Simulation summary

Q: What does r2SCAN give for PbFCl-type PbIF?
A: The total magnetic moment per atom is 0.00 μB per atom.

Task: estimate the r²SCAN+rVV10 result for Tl2Cd2Te3 [Cmc21, orthorhombic].
Answer: total magnetic moment per atom 0.00 μB per atom